First-principles data

Formula  Space group  Case  Method  Result
orthorhombic Ni2Cu7  Immm  -  MACE-MPA-0 (machine-learned potential)  G_VRH 55.27 GPa; VRH Young's modulus 147.1 GPa; VRH Poisson's ratio 0.330; longitudinal sound velocity vl (polycrystalline) 4.970 km/s; polycrystalline shear wave velocity 2.502 km/s; Debye characteristic temperature from elastic data 367.4 K
monoclinic calcium metavanadate  C2/m  -0.5% axial strain in the [010] direction  DFT-PBEsol  volume per atom 15 Å³/atom